First-principles data

## initially bare Cu(111), after adding 9.1 Cl per nm², one impact of a neutral 25 eV Ar atom, incident along the normal, aimed at a point 0.1 Å from the middle of the widest gap between the top atoms, on a line that passes 0.09 Å from Cu 0.5 Å below the top and 1.39 Å from Cu 2.5 Å below the top, slab at 0 K, at the moment of the greatest force on the projectile
RPBE on r2SCAN geometries results
remark: not checked against measurements; one trajectory, not a mean
potential energy change ΔE_pot from the resting slab and far-off projectile: 17.55 eV

## zincblende GeSi, calcium-on-silicon substitution (CaSi), chemically ordered cell, 1E20 defects/cc, each of charge -2, Ca relaxes away from the substitutional site, carrier scattering of phonons omitted
r2SCAN + T-matrix and Boltzmann transport results
remark: this method missed its lab check on dopants that give free carriers; the real, disordered material conducts heat much less well
LTC at 300 K with the defect modelled solely by its mass difference ΔM: 123 W m⁻¹ K⁻¹
κL (300 K, defect IFC perturbation only): 32.8 W m⁻¹ K⁻¹